| compound | symmetry | system | method | remark | result |
|---|---|---|---|---|---|
| MgZn3Te4 | Amm2 | - | PBEsol | - | volume 29.2 Å³/atom |
| Al6P2As3Sb | P3m1 | - | r2SCAN | without LO-TO splitting | highest zone-center phonon frequency 449 cm-1 |
| TiMo7 | P4/mmm | -2% biaxial strain parallel to (001) | r²SCAN+rVV10 | - | volume 15.1 Å³/atom |
| ScAs3Te6 | R3m | - | TASK | - | mean electron effective mass 0.16 m_e |
| AgBiOSe | P4/nmm | - | LDA | without LO-TO splitting | highest zone-center phonon frequency 411 cm-1 |
| MgPb2S3 | Immm | - | HSE06 | - | theoretical band gap 1.17 eV |
| Hf3CP2 | Immm | - | OFR2 | - | volume 15.9 Å³/atom |
| Lu2SbO2 | I4/mmm | lattice parameters set to La2SbO2 values | PBEsol | - | density of states within about 0.2 eV of the Fermi level 0.142 states/eV per atom; Drude plasma energy (mean over directions) 4.149 eV; Drude plasma energy (in the basal plane) 5.080 eV; Drude plasma energy (along c) 0.160 eV; resistivity times mean free path, ρλ (mean over directions) 28.72 10⁻¹⁶ Ω m²; resistivity times mean free path, ρλ (in the basal plane) 19.16 10⁻¹⁶ Ω m² |
| LiRhSe2 | R-3m | - | LDA | - | formation energy -0.69 eV/atom |
| Sr6AsN | C2/m | -3% strain applied along the [100] axis | PBEsol | - | density of states within about 0.2 eV of the Fermi level 0.838 states/eV per atom; energy relative to the unstrained cell 3.730 meV/atom; uniaxial stress, positive in tension -0.890 GPa |
| Cu3GeS4 | I-42m | - | HSE06 | - | formation energy -0.39 eV/atom |
| Au5AgSi | P4/mmm | - | PBEsol+D3(BJ) | doubtful: it includes the strain energy of another functional's geometry | formation energy -0.03 eV/atom |